Simulation summary

When AgReO4 (I41/a) is measured, the formation enthalpy is -1.27 eV/atom (298 K).
Q: What does r²SCAN+D3(BJ) give for AgReO4 (No. 110)?
A: The E_f is -1.39 eV atom⁻¹.

When MoC (phase not stated) is measured, the formation enthalpy is -2 kcal/mol (298 K).
Q: What does OFR2 give for MoC (F-43m)?
A: The E_f is 0.35 eV atom⁻¹.

Task: estimate the DFT (r2SCAN) result for SnSi5 (No. 42).
Answer: E_f 0.19 eV atom⁻¹

Task: estimate the DFT (r2SCAN) result for W5TaNi2 (No. 115).
Answer: E_f 0.14 eV atom⁻¹

Q: What does PET-OMat-S (machine-learned potential) give for CoAu4Cu3 (P3m1)?
A: The E_f is 0.10 eV atom⁻¹.

Task: estimate the MS-B86bl result for Rb2NbBr6 (No. 12) (remark: doubtful: it includes the strain energy of another functional's geometry).
Answer: E_f -1.28 eV atom⁻¹

Q: What does HSE06+D3(BJ) give for C16H22Br6F2N2Sn (No. 2)?
A: The E_f is -0.36 eV atom⁻¹.

Task: estimate the r²SCAN+rVV10 result for Al3B4N4P3 (R3m).
Answer: E_f -0.60 eV atom⁻¹